* wurtzite-derived Zn₂PN₃, uniaxial strain ε = -2% along [100]: DFT (r2SCAN) (remark: without LO-TO splitting) highest phonon wavenumber at q = 0 (without LO–TO splitting) 1005 cm-1
* tetragonal intermetallic ZrIr₂Zn (space group P4/mmm, tetragonal), +1.5% equibiaxial strain in (110): HSE12s (remark: without LO-TO splitting) highest phonon wavenumber at q = 0 (without LO–TO splitting) 221 cm-1
* rhombohedral CdB₂GeO₆ (space group R-3, rhombohedral): DFT-PBEsol (remark: without LO-TO splitting) highest phonon wavenumber at q = 0 (without LO–TO splitting) 1229 cm-1
* solid hydrogen peroxide (HO) (space group P4₁2₁2, tetragonal), +0.8% equibiaxial strain in (110): PET-OMat-S+D3(BJ) (machine-learned potential) (remark: without LO-TO splitting) highest phonon wavenumber at q = 0 (without LO–TO splitting) 3153 cm-1
* tetragonal potassium sodium cadmium telluride KNaCdTe₂ (space group I-4m2, tetragonal): WC (remark: without LO-TO splitting) highest phonon wavenumber at q = 0 (without LO–TO splitting) 223 cm-1
* tetragonal intermetallic YZr₃ (space group P4/mmm, tetragonal): DFT (r2SCAN) (remark: without LO-TO splitting) highest phonon wavenumber at q = 0 (without LO–TO splitting) 176 cm-1
* tetragonal scandium gallium nitride Sc₂GaN₃ (space group I4/mmm, tetragonal), under 6 GPa pressure: DFT (r2SCAN) (remark: without LO-TO splitting) highest phonon wavenumber at q = 0 (without LO–TO splitting) 694 cm-1
* monoclinic zirconium vanadium titanium silicide Zr₂VTiSi₄ (space group Pm, monoclinic): DFT-PBEsol (remark: without LO-TO splitting) highest phonon wavenumber at q = 0 (without LO–TO splitting) 436 cm-1
* rhombohedral cadmium gallium oxide Cd₂Ga₂O₅ (space group R3m, rhombohedral): DFT (r2SCAN) (remark: without LO-TO splitting) highest phonon wavenumber at q = 0 (without LO–TO splitting) 595 cm-1
* monoclinic BeZn₃S₂Se₂ (space group Pm, monoclinic): PET-MAD-S 1.6 (machine-learned potential) (remark: without LO-TO splitting) highest phonon wavenumber at q = 0 (without LO–TO splitting) 499 cm-1
* tetragonal Hf₄CN₃ (space group I4/mmm, tetragonal): DFT-PBEsol (remark: without LO-TO splitting) highest phonon wavenumber at q = 0 (without LO–TO splitting) 610 cm-1
* orthorhombic CdBe₂STe₂ (space group C222, orthorhombic): hybrid DFT (HSE06) (remark: without LO-TO splitting) highest phonon wavenumber at q = 0 (without LO–TO splitting) 491 cm-1
* rhombohedral intermetallic Ba₂IrCu (space group R3m, rhombohedral), -1.5% equibiaxial strain in (0001): DFT (r2SCAN) (remark: without LO-TO splitting) highest phonon wavenumber at q = 0 (without LO–TO splitting) 203 cm-1
* orthorhombic tantalum niobium germanide TaNbGe (space group Fmmm, orthorhombic), uniaxial strain ε = -1% along [001]: SevenNet-0 (machine-learned potential) (remark: without LO-TO splitting) highest phonon wavenumber at q = 0 (without LO–TO splitting) 250 cm-1
* cubic barium calcium gold phosphide BaCaAuP (space group F-43m, cubic): PET-OMAD-S (machine-learned potential) (remark: without LO-TO splitting) highest phonon wavenumber at q = 0 (without LO–TO splitting) 160 cm-1
* cubic ordered Hf₀.₅Zr₀.₅Mn₂ (space group F-43m, cubic), uniaxial strain ε = +1% along [110]: DFT-PBEsol (remark: without LO-TO splitting) highest phonon wavenumber at q = 0 (without LO–TO splitting) 329 cm-1